Calculations on MoMnSr2O6 in I4/m with r2SCAN+U yield a ΔE to next VB (same spin) of 0.00 eV.
Calculations on CuCeSbH in P3m1 with r²SCAN yield an electron effective mass of 3.60 m_e.
With r²SCAN, we obtain for PtThH in P21/m a calculated band gap with SOC of 0.00 eV.
With r²SCAN, we obtain for AlAu4Ti in Cmmm a bulk modulus of 164 GPa.
With r²SCAN, we obtain for Bi3O14P3 in C2 a ΔE to next VB (same spin) of 0.06 eV and an energy separation between the spin-up and spin-down valence-band maxima of 0.16 eV.
With r2SCAN+rVV10, we obtain for PuH2Cl8 in P-1 a magnetic moment of 0.2 μB/atom.
With r2SCAN+U, we obtain for TiMn7Ca7SrO22 in Cm an E_f of -2.6 eV atom⁻¹.
With HSE, we obtain for PuPbK2Cl8 in Pmmm a calculated smallest valence-to-conduction band separation at the same k-point of 1.35 eV.